Simulation summary

A neutral vacancy on the Ga sublattice (site 5 of 5) in monoclinic Ga$_{5}$Al$_{2}$P$_{5}$As$_{2}$ (#8) (28 atoms per supercell, pure elements as reference) was studied in HSE (remark: doubtful: it includes the strain energy of another functional's geometry), where its E$_{f}$ equals 5.44 eV. Within HSE, a neutral Pt-on-In antisite in WPt9In2 (P4/mmm) (24-atom cell) is found to have a density of states within about 0.4 eV of the Fermi energy of 0.455 states/eV per atom. Within MS0, tetragonal CaIr$_{2}$In$_{7}$ (#139) (remark: doubtful: it includes the strain energy of another functional's geometry) is found to have an E$_{f}$ of -0.28 eV/atom. trigonal La$_{3}$RhAl$_{3}$Ge$_{2}$ (#157) was studied in r²SCAN, where its density of states within about 0.4 eV of the Fermi energy equals 0.391 states/eV per atom. A Ni-for-Al substitution (site 2 of 3) in tetragonal La$_{2}$PtPd$_{3}$Al$_{4}$ (#115) (on 1 of 16 sublattice sites) was studied in GGA-PBEsol, where its density of states within about 0.4 eV of the Fermi energy equals 0.728 states/eV per atom. Within WC, rhombohedral Hf$_{2}$Nb$_{2}$Ti$_{3}$C$_{7}$ (#166) (remark: doubtful: it includes the strain energy of another functional's geometry) is found to have an E$_{f}$ of -0.91 eV/atom. Within SOGGA11, triclinic Ti$_{4}$Ta$_{3}$NbC$_{8}$ (#2) is found to have a density of states within about 0.4 eV of the Fermi energy of 0.302 states/eV per atom. tetragonal TiVSn(001) (#139) (slab thickness = 7.1 Å) was studied in HSE12s, where its calculated energy gap equals 0.00 eV.